With DFT (r2SCAN), we obtain for BaTiIrO6 (P312) a m_h (∥ ab) of 8.8 m_0 and a hole effective mass along [001] of 14 m_0.
With r2SCAN+U, we obtain for MgFe2PdO6 (R3) a m_h (∥ ab) of 23 m_0 and a hole effective mass along [001] of 19 m_0.
Calculations on Na4Y3NpS8 (R-3m) with DFT (r2SCAN) yield a m_h (∥ ab) of 1.4 m_0.
With r2SCAN+rVV10, we obtain for Na2Ge(OH)6 (R-3) a m_h (∥ ab) of 7.0 m_0 and a hole effective mass along [001] of 9.6 m_0.
Calculations on Sr3Al4O9 (P-1) with DFT (r2SCAN) yield a hole mass m_h at 29° off the b-axis of 8.3 m_0, a hole effective mass at 35 degrees from the direction perpendicular to the bc plane of 11 m_0 and a hole band mass in a direction inclined at 39° to [001] of 13 m_0.
With DFT (r2SCAN), we obtain for BaCrPuN4 (P-1) a hole effective mass at 10° from the normal to the ac plane of 2.9 m_0, a m*_h (19° off [10−1]) of 6.1 m_0 and a valence-band hole effective mass at an angle of 20° to a of 7.4 m_0.
Calculations on AcPO4 (P21/c) with DFT (r2SCAN) yield a b-axis hole mass m_h,b of 3.2 m_0, a hole effective mass m_h* at 7° from the (001) normal of 4.9 m_0 and a valence-band hole effective mass at an angle of 7° to a of 6.6 m_0.
Calculations on C4N2S2BrCl (Pnma) with r2SCAN+rVV10 yield a b-axis hole mass m_h,b of 2.4 m_0, a hole effective mass along [001] of 2.5 m_0 and an a-axis hole mass m_h,a of 3.1 m_0.
With r2SCAN+U, we obtain for Co2P3O10 (P2_1/m) a b-axis hole mass m_h,b of 0.86 m_0.
With DFT (r2SCAN), we obtain for MgTiPd2Sb2 (I-42d) a m_h (∥ ab) of 0.89 m_0 and a hole effective mass along [001] of 0.79 m_0.
Calculations on Fr2NaAlF6 (R-3m) with DFT (r2SCAN) yield a m_h (∥ ab) of 12 m_0 and a hole effective mass along [001] of 27 m_0.
Calculations on Y2SiBr2 (R-3m) with r2SCAN+rVV10 yield a m_h (∥ ab) of 0.71 m_0 and a hole effective mass along [001] of 18 m_0.
Calculations on NaCuSc2Cl8 (P-1) with r2SCAN+rVV10 yield a m*_h (8° off [1−10]) of 7.2 m_0 and a hole effective mass m_h* at 2° from the (001) normal of 15 m_0.
Calculations on Ba2SrRhO6 (C2/m) with DFT (r2SCAN) yield a valence-band hole effective mass at an angle of 5° to a of 5.5 m_0, a b-axis hole mass m_h,b of 9.9 m_0 and a hole effective mass m_h* at 5° from the (001) normal of 13 m_0.
Calculations on C8H2O4Br4 (C2/m) with r2SCAN+rVV10 yield a m*_h (14° off [10−1]) of 2.1 m_0, a b-axis hole mass m_h,b of 5.9 m_0 and a hole effective mass m_h* at 21° from the (001) normal of 7.8 m_0.
Calculations on TeSe3O (P1) with r2SCAN+rVV10 yield a m*_h (2° off [011]) of 0.52 m_0, a hole effective mass at 19 degrees from the direction perpendicular to the bc plane of 1.5 m_0 and a m*_h (23° off [110]) of 3.1 m_0.
Calculations on C13H10BrNO (P-1) with r2SCAN+rVV10 yield a m*_h (12° off [111]) of 5.6 m_0, a valence-band hole effective mass at an angle of 3° to a of 6.6 m_0 and a hole mass m_h at 25° off the b-axis of 33 m_0.
Calculations on Ag2TiV2S6 (C2/m) with DFT (r2SCAN) yield an a-axis hole mass m_h,a of 1.4 m_0 and a b-axis hole mass m_h,b of 2.2 m_0.
With DFT (r2SCAN), we obtain for CaLaH5 (I4_1md) a m_h (∥ ab) of 0.46 m_0 and a hole effective mass along [001] of 0.45 m_0.
Calculations on Tl3TcF7 (Cm) with r2SCAN+rVV10 yield a b-axis hole mass m_h,b of 6.6 m_0, a hole effective mass m_h* at 4° from the (001) normal of 6.9 m_0 and a valence-band hole effective mass at an angle of 4° to a of 14 m_0.
With r2SCAN+U, we obtain for Ti2O3 (C2/m) a m_h* normal to the bc plane of 11 m_0, a b-axis hole mass m_h,b of 14 m_0 and a hole effective mass along [001] of 24 m_0.
With DFT (r2SCAN), we obtain for LiMg4V3O12 (I-42d) a m_h (∥ ab) of 10 m_0.
With r2SCAN+rVV10, we obtain for Rb3UNp2S6 (C2/m) an a-axis hole mass m_h,a of 1.9 m_0 and a b-axis hole mass m_h,b of 2.0 m_0.
Calculations on YAgCdF6 (P4_2nm) with DFT (r2SCAN) yield a m_h (∥ ab) of 4.7 m_0.